First-principles data

When thermal ALD of Ru on Ru(101̄5) using Ru(dmbd)(CO)₃ and CH₃OH (doses: 10 Pa for 2 s then 100 Pa for 10 s, with 5 s purges, dmbd: 2,3-dimethylbutadiene) is calculated with a mean-field microkinetic model on r2SCAN+rVV10//rev-vdW-DF2 (worse than guessing on published processes) (remark: this model missed its lab check; every site acts as a step edge in the model; the model has no sink for the precursor's carbon, so any that stays limits growth; no growth of Ru, with solid C favoured; that may be false, as this functional puts deposition too far uphill), the net Ru growth per cycle (100 °C) is 0.00 atoms/nm², the net Ru growth per cycle (300 °C) is 0.00 atoms/nm² and the net Ru growth per cycle (400 °C) is 0.00 atoms/nm².